* MgZnSe2 [R-3m, rhombohedral], ε_[0001] = -2.4%, uniaxial: PBEsol lattice parameter a 3.816 Å, unit cell dimension c 18.14 Å, density 5.393 g/cm³, average distance from each atom to its closest neighbor 2.655 Å, distance from magnesium to the closest atom in its first coordination shell 2.707 Å, longest Mg bond length in the first coordination shell 2.707 Å